First-principles data

Within r2SCAN meta-GGA, PdK₂S₂(010) surface [Immm, orthorhombic] (outermost layer S, subsurface K₂Pd, from the bulk band edges) is found to have an electron affinity χ of 4.1 eV.
Within r²SCAN+rVV10, AuSr₂Ba [Cmcm, orthorhombic] is found to have a ΔEf of -0.4 eV/atom.
Within r²SCAN with HSE06 band edges, Nb_Ti in SnTiO₄ [Cm, monoclinic] (site 2a at 0.34 0 0.82) (remark: further charges may be stable) is found to have a spectral width of the emission at T = 300 K (h⁺ capture, initial q = 0) of 0.59 eV.
Within r2SCAN meta-GGA, cubic perovskite CoSrO₃(210) surface (outermost layer half a plane of SrO, subsurface CoO₂) is found to have a shift of the outer Sr atoms toward the vacuum, relative to the slab midplane of -0.23 Å and a shift of the outer O atoms toward the vacuum, relative to the slab midplane of -0.20 Å.
Dilute N_B in Ni₃B [Pnma, orthorhombic] was studied in r2SCAN meta-GGA (remark: with a chemical potential of -0.97 eV for the replaced atom), where its dissolution energy from the elemental solute equals 0.84 eV.
A random solid solution of TiHfCuSn (Ti content 25%) [P6₃mc, hexagonal] was studied in r2SCAN meta-GGA, where its volume per atom equals 18 A^3/atom.
Ni on Hf's site in monoclinic HfO2 [P21/c] was studied in r²SCAN with HSE06 band edges, where its number of unpaired electrons (q = +2) equals 0.00, its number of unpaired electrons (q = 0) equals 0.00, its number of unpaired electrons (q = -1) equals 1, its number of unpaired electrons (q = -2) equals 2 and its number of unpaired electrons (q = -4) equals 0.00.
S on As's site in Ca5Ga2As6 [Pbam] (site 4h at 0.16 0.1 0.5) was studied in r²SCAN with HSE06 band edges (remark: further charges may be stable), where its charge-state transition level (1+/1−) referenced to the VBM equals 0.52 eV and its charge-state transition level (1+/1−) under the CBM equals 0.18 eV.
Within r2SCAN meta-GGA, GaCoV₆(110) surface [Pm3̄, cubic] (outermost layer half a plane of V, subsurface 2 V and CoGa) is found to have a work function φ of 4.1 eV.
Within r²SCAN with HSE06 band edges, Fᵢ in SnYF₇ [P2₁/c, monoclinic] (in the growth that favours it most) is found to have a defect formation enthalpy with the Fermi energy at midgap of 0.42 eV.
A random alloy of LaCu0.375Ga0.625O3 [R-3c] was studied in r2SCAN meta-GGA (remark: The cell didn't keep the structure that is given, since the atoms of one kind of site moved 0.19 Å together, so its values are those of a distorted form), where its average magnitude of the local Cu spin moment (atomic spheres) equals 0.88 μB and its average magnitude of the local O spin moment (atomic spheres) equals 0.06 μB.
O on N's site in LiSi2N3 [Cmc21] (site 4a at 0 0.23 0.57) was studied in r²SCAN with HSE06 band edges, where its charge-state transition level (1+/1−) referenced to the VBM equals 4.83 eV, its charge-state transition level (1+/1−) under the CBM equals 1.68 eV, its charge-state transition level (1−/2−) referenced to the VBM equals 5.78 eV, its charge-state transition level (1−/2−) under the CBM equals 0.73 eV, its charge-state transition level (2−/3−) referenced to the VBM equals 6.07 eV and its charge-state transition level (2−/3−) under the CBM equals 0.44 eV.